Computed values

a (1 1 0)-oriented TiAgAl2 surface [P4mm] (film 4.2 angstroms in thickness) was studied in MS-B86bl, where its mean density of states in a window of roughly ±0.2 eV centred on E_F equals 0.910 states/eV per atom. Hafnium on the yttrium site (Hf_Y) in MgYAg6 [C2/m] (substitution level 1/4) was studied in MACE-MPA-0 (machine-learned potential), where its ΔE_sub equals 1.10 eV. Within PET-OMAD-S (machine-learned potential), RhAu2Zn3 [P4/mmm] is found to have a bulk modulus B_0 of 145 GPa. Within r2SCAN+D3(BJ), TaNbWVS8 [Pmm2] (remark: doubtful) is found to have a net magnetic moment μ of 0.20 μ_B/atom. Within GGA-PBEsol, ordered Cs0.5Li0.5I [P4/nmm] is found to have an electron effective mass m* of 0.32 mₑ. Chlorine on the carbon site (Cl_C) (site 1 of 2) in Ta4AlC3 MAX phase (x_Cl = 16.7%) was studied in r2SCAN+D3(BJ)-ATM, where its mean density of states in a window of roughly ±0.4 eV centred on E_F equals 0.352 states/eV per atom. A sheet of SnGeSb4Te8 [C2/m] (1 layer) was studied in HSE06@PBE, where its computed E_g equals 0.84 eV. Within r²SCAN, a (0 0 1)-oriented SrGeF6 surface [Fm-3m] (film 12.6 angstroms in thickness) is found to have an E_surf of 0.32 J m-2. a (10-10)-oriented Pb2CdSe3 surface [P-3m1] (film 10.9 angstroms in thickness) was studied in mBEEF (remark: doubtful: it includes the strain energy of another functional's geometry), where its E_surf equals 0.30 J m-2. The (11-20) surface of BaAgSi [P63/mmc] (10.9 Å film) was studied in HSE, where its mean density of states in a window of roughly ±0.2 eV centred on E_F equals 0.676 states/eV per atom. a (1 0 0)-oriented Sc4RuCo surface [I422] (film 15.6 angstroms in thickness) was studied in r2SCAN+rVV10, where its E_vac − E_F equals 2.58 eV. Within SevenNet-0 (machine-learned potential), Cd4Al3GaBi4Te4 [R3m] is found to have a bulk modulus B_0 of 35 GPa.